Computed values

r2SCAN predicts that wurtzite-stannite Cu$_{2}$CdGeS$_{4}$ (Pmn2$_{1}$, No. 31) has a rms displacement at 298 K (Cu, a) of 0.127 Å, a rms displacement at 298 K (Cu, b) of 0.128 Å, a rms displacement at 298 K (Cu, c) of 0.121 Å, a rms displacement at 298 K (Cd, a) of 0.119 Å, a rms displacement at 298 K (Cd, b) of 0.125 Å and a rms displacement at 298 K (Cd, c) of 0.117 Å.
PBEsol + spin-orbit coupling gives hexagonal In1 Pt1 Y1 (P$\bar{6}$2m, No. 189) a resistivity rise at 300 K of 0.35 % per K, a resistivity at 77 K of 9.4 μΩ cm, a resistivity of 8nm wire along best of three axes at 300 K of 34 μΩ cm, a current weighted mean free path at 300 K of 4.8 nm, a Drude lifetime at 300 K of 8.8 fs and an electronic thermal conductivity by Wiedemann Franz at 300 K of 15 W/(m K).
r²SCAN+U predicts that monoclinic C1 Mn1 O3 (P2/c, No. 13) has a formation energy of -1.82 eV/atom. As measured, C1 Mn1 O3 (R-3c) has a formation enthalpy of -1.853 eV/atom (298 K).
r2SCAN gives monoclinic Al2 Ga1 S6 Sc1 (C2/c, No. 15) (remark: without LO-TO splitting) a highest zone-center phonon of 476 cm-1.